According to PBEsol, GaAl2As3 (space group Cm) (Cm order with 39% unlike pairs) (remark: doubtful) has an average electron effective mass of 0.08 mₑ. According to PBE, ordered AlP0.75As0.25 (space group R3m, no. 160) (+1.5% shear strain between [0001] and [11-20]) (remark: doubtful) has an average electron effective mass of 0.33 mₑ. According to vdW-DF, CdZnSSe (space group P3m1) has an average electron effective mass of 0.10 mₑ. At the LDA level, ordered ScIn0.5Ga0.5O3 (space group R3, no. 146) (+3% shear strain between [0001] and [11-20]) shows an average electron effective mass of 0.48 mₑ.